Task: estimate the r²SCAN result for NbGdSiN₄ (#62).
Answer: density 6.12 g/cm³, energy above competing phases 105 meV/atom and cohesive energy 6.22 eV/atom

Task: estimate the r²SCAN result for V₄SiS₈ (#216).
Answer: volume 17.7 Å³ per atom